Computed values

crystal	symmetry	system	method	remark	result
trigonal PdNi	P3m1	-	MEAM (force field)	-	volume 13.1 Å³ per atom
monoclinic InGaP2(010)	Cm	10.0 Å thick film	PBEsol+D3(BJ)	-	electron affinity 4.15 eV
hexagonal ThCd2(10-11)	P6/mmm	8.0 Å thick film	r²SCAN+SOC	-	density of states within about 0.2 eV of the Fermi level 0.839 states/eV per atom
rhombohedral ScSiSe3	R-3	-	HSE06+D3(BJ)	doubtful: it includes the strain energy of another functional's geometry	energy of formation -1.23 eV per atom
monoclinic Li2MoOF5	Cm	Cu_i×, 27 atoms/cell	HSE06	-	calculated gap between filled and empty levels 0.880 eV; net spin moment of the cell 4 μB; largest spin moment on one atom 1.107 μB
Hf3Te2	I4/mmm	Sc substituting for Hf (10-fold site), 1 in 15	rVV10	-	substitution energy 0.14 eV
tetragonal Ca2Pd4SnGe3	P-4m2	As_Ge (4-fold site), substituted fraction x = 1/12	HSE06	-	substitution energy -0.16 eV
Mg2ZnHgSSe3	Pm	-	MACE-MPA-0 (machine-learned potential)	-	transverse speed of sound in a polycrystal 1.924 km/s; elastic Debye temperature 216.5 K
orthorhombic MoSSe	Pmmn	2D sheet, layer number N = 1	r²SCAN+D3(BJ)	-	cleavage energy 0.44 J/m²
YPt3As	I4mm	-	PBEsol	-	volume 17.9 Å³ per atom
SrHOI	C2/m	Br substituting for I, 12.5% Br	HSE06	-	calculated widest gap near the Fermi level 4.845 eV; calculated gap between filled and empty levels 4.845 eV
tetragonal CaMg4Ag2	P4_2/mnm	-	PET-OMAD-S (machine-learned potential)	without LO-TO splitting	top optical phonon 300 cm⁻¹